Computed values

According to r2SCAN meta-GGA, neutral Vac_Ni in EuNiGe3 (space group #107) (calculated in a cell of 25 atoms) has an average DOS within approximately ±0.4 eV of the Fermi level of 0.950 states/eV per atom, a spin polarisation in the vicinity of the Fermi level of 66.86 %, a net spin magnetization integrated over the cell of 33.96 μB and a largest local spin magnetic moment μ_spin of 6.808 μB. According to DFT (PBEsol), NaRhSe2 (space group #160) has a heat of formation of -0.68 eV atom⁻¹. According to DFT (PBEsol), Sr2Ca6RhAg (space group #225) has an average DOS within approximately ±0.4 eV of the Fermi level of 0.771 states/eV per atom. According to DFT (PBEsol), the (100) surface of PdNi4 (space group I4/mmm) (8.9 Å film) has a work function Φ of 4.70 eV. At the r2SCAN+D3(BJ) level, a sheet of TaWS2Se2 (space group Cm) (1 layer) shows a mean nearest-neighbour distance of 2.464 angstrom, a thickness between the outermost atoms of 3.230 angstrom, an a-axis length of 3.323 angstrom and a b lattice parameter of 5.768 angstrom. According to r2SCAN meta-GGA, Al_In in MgCu4In (space group #216) (1 out of 4) has an a-axis length of 6.951 angstrom, a ⟨dNN⟩ (dopant site, 16-fold coordination) of 2.879 angstrom and a change in cell volume per atom of -1.492 %. According to r2SCAN meta-GGA, Sc2Cu2Hf2AsS7 (space group #26) (widely separated impurity pair) has a closest separation of the As atom pair of 6.391 angstrom. At the HSE06 hybrid DFT level, Cs2SnHgBr6 (space group #148) shows a heat of formation of -1.26 eV atom⁻¹. At the PET-OMat-S (machine-learned potential) level, Nb2RhCo (space group #123) shows a heat of formation of -0.22 eV atom⁻¹. At the HSE06 hybrid DFT level, NaSe(11-20) (space group #194) (thickness t = 4.7 Å) shows a conduction band minimum below the vacuum level of 2.44 eV. At the HSE06 hybrid DFT level, ordered Ge0.5Si0.5C(100) (space group #40) (thickness t = 13.2 Å) (remark: doubtful: it includes the strain energy of another functional's geometry) shows a surface energy per unit area of -0.36 J/m^2. At the HSE06 hybrid DFT level, Ga5NP3As(11-20) (space group #160) (thickness t = 5.6 Å) shows an ionisation energy of 5.71 eV. According to HSE06 hybrid DFT, Fe_Ga (site 2 of 2) in Ga2Al3BN6 (space group #146) (1 out of 8) has a theoretical largest spacing between adjacent energy levels near the Fermi level of 3.426 eV, a theoretical energy separation between the highest filled and lowest empty states of 3.426 eV, a net spin magnetization integrated over the cell of 5 μB and a largest local spin magnetic moment μ_spin of 3.857 μB. According to HSE06 hybrid DFT, Ba2Pt2Al(11-20) (space group #166) (thickness t = 8.7 Å) has a work function Φ of 2.39 eV. At the r2SCAN meta-GGA level, Mo2Co3Rh3 (space group #6) (remark: doubtful: it includes the strain energy of another functional's geometry) shows a ΔE_mix vs. P63/mmc MoCo3 and P63/mmc MoRh3 of -0.360 meV per atom. According to r2SCAN+SOC, Bi substituting for S in famatinite Cu3SbS4 (space group I-42m) (1 in 16) has an average DOS within approximately ±0.4 eV of the Fermi level of 0.305 states/eV per atom. According to r2SCAN meta-GGA, MoGe2 (space group P6222) has a heat of formation of -0.05 eV atom⁻¹. At the HSE12 level, neutral Vac_Ge in Hf5Ge3N (space group #193) (calculated in a cell of 36 atoms) shows an average DOS within approximately ±0.4 eV of the Fermi level of 0.322 states/eV per atom. According to DFT (PBEsol), ordered ScSe0.8S0.2(010) (space group #71) (thickness t = 8.0 Å) has a surface energy per unit area of 0.50 J/m^2. At the HSE06+D3(BJ) level, Br_Cl in RhTe6Cl3 (space group #167) (1 out of 12) shows a theoretical largest spacing between adjacent energy levels near the Fermi level of 1.651 eV and a theoretical energy separation between the highest filled and lowest empty states of 1.651 eV. At the r2SCAN+SOC level, neutral Ta_W (site 1 of 2) in TaNb3W2C3 (space group #156) (relative to the pure elements, supercell of 36 atoms) shows a formation enthalpy of -1.00 eV. According to DFT-LDA, FeCo3 (space group #164) has an average DOS within approximately ±0.4 eV of the Fermi level of 1.383 states/eV per atom, a spin polarisation in the vicinity of the Fermi level of -4.26 % and a largest local spin magnetic moment μ_spin of 1.493 μB. At the r2SCAN+rVV10 level, RaCuB2O5 (space group #5) shows a largest local spin magnetic moment μ_spin of 0.679 μB. According to DFT (PBEsol), the (11-20) surface of Pt2CuZn (space group R-3m) (6.9 Å film) has an average DOS within approximately ±0.2 eV of the Fermi level of 0.660 states/eV per atom.